Simulation summary

- zinc oxide, shear strain of +1.5% between the [11-20] and [1-100] directions: PET-MAD-S 1.6 (machine-learned potential) E(ε) − E(0) 0.336 meV atom⁻¹, τ 0.596 GPa
- As3 Ga3 In1 P1 (Pmm2): PET-MAD-S 1.6 (machine-learned potential) V/N 23.4 Å³/atom
- C₅H₈Te₃ (C2/c), 4 GPa: HSE06+D3 calculated direct band gap 1.029 eV, reciprocal of the direction-averaged inverse hole effective mass 0.639 m0
- H4 I4 Se1 Sn4 Te3 (R3m): rVV10 enthalpy of formation -0.05 eV atom⁻¹
- β-Li3TaO4 (C2/c), -1% uniaxial strain along [100]: DFT-HSE06 largest Li–ligand distance in the first coordination shell 2.238 Å, avg. transverse strain εT 0.337 %
- Cu1 Ni6 Ru1 (P4/mmm): DFT-r2SCAN transverse elastic wave velocity in the polycrystal 3.088 km/s, Debye temperature derived from elastic moduli 460.2 K
- RbPaF6 (Cmme): rVV10 (remark: doubtful) CBM effective mass 7.86 m0
- ZnSbAs (P213), at 1 GPa: TPSS average DOS within approximately ±0.4 eV of the Fermi level 0.518 states/eV per atom